First-principles data

Ba2SnBi2 (space group Cmc21) by hybrid DFT (HSE06) => length of lattice vector a 4.718 Å, lattice constant b 22.69 Å, c 7.551 Å, volumetric mass density 6.665 g/cc, mean distance to the closest neighbouring atom 3.204 Å, minimum distance between any two atoms 2.936 Å
Ga8P3As5 (space group R3m), neutral arsenic monovacancy (site 3 of 5), 48-site supercell by hybrid DFT (HSE06) => calculated energy separation between the highest filled and lowest empty states 0.000 eV, calculated largest energy gap near the Fermi level 0.209 eV
L21 Zr2TiAl, zirconium-site tantalum, 1 of 16 replaced by DFT-LDA (remark: doubtful) => cell spin magnetic moment 8.235 Bohr magnetons
TaCrB4(11-20) slab (space group P6/mmm), 6.1 Å slab by DFT (PBEsol) => mean distance to the closest neighbouring atom 1.918 Å, film thickness (nucleus to nucleus) 4.573 Å, minimum distance between any two atoms 1.727 Å